Calculated properties

A Zn atom (bonded to 4 O; 3.76 Å from the defect) at an O vacancy holding one H (charge +1; as H on metal; the missing O was bonded to 1 Ga and 3 Zn; nearest metals Ga at 1.9 Å, Zn at 2.1 Å, Zn at 2.7 Å, Zn at 3.3 Å and Zn at 3.4 Å) in amorphous InGaZnO4 with a low mass density of 5.53 g cm⁻³ was studied in r²SCAN (remark: not checked against measurements; a learned potential made the glass; without the cell's charged background, about 0.2 eV higher per unit of positive charge; with the core hole its sign may differ), where its initial-state chemical shift of the Zn 1s binding energy from its mean in the defect-free film equals -0.27 eV and its initial-state ΔBE(Zn 1s) vs. the same atom without the defect equals -0.03 eV.